Calculated properties

Q: What does r2SCAN give for an O atom (bonded to 1 Ga and 3 Zn at 1.92 to 2.06 Å) in amorphous InGaZnO4 (cooled at 270 K/ps) (defect-free, quenched sample 1) (remark: such values missed their lab check; a learned potential made the glass)?
A: The electric quadrupole coupling constant C_Q of the O-17 nucleus is -3.18 MHz and the EFG asymmetry parameter η is 0.74.